DFT results

When Ti₃SnO₈ in No. 3 is calculated with r2SCAN+rVV10, the formation energy is -3.01 eV atom⁻¹.
We ran G0W0 from HSE06 (with r2SCAN's spin-orbit coupling added) on RuSbS in No. 14 (start: HSE06) and found that its smallest direct quasiparticle gap from G0W0 on top of HSE06, including SOC is 1.65 eV and its Eg^dir − Eg (HSE06+G0W0, with SOC) is 0.09 eV.
When V₇Si in No. 139 is calculated with r2SCAN, the computed Eg is 0.00 eV.
When NaNb₂O₄ in No. 57 is calculated with r2SCAN, the compression modulus is 105 GPa.
We ran r2SCAN on BaZn(BO3)F in P-6 and found that its net spin moment is 0.00 Bohr magnetons per atom.
When the AsTeSe₄(100) surface in No. 12 is calculated with r2SCAN+D4, the E_vac − EF is 5.54 eV.
We ran r2SCAN on the Mn₉Ga₇(100) surface in No. 99 and found that its specific surface energy is 1.54 J/m².
We ran the study of doping limits (r2SCAN, against HSE06's band edges) on Zn₂HfO₄ in No. 91 and found that its p-type doping limit above the VBM is 1.85 eV, its n-type doping limit below the conduction band minimum is 0.71 eV and its min(n-type doping limit below CBM, p-type doping limit above VBM) is 0.71 eV.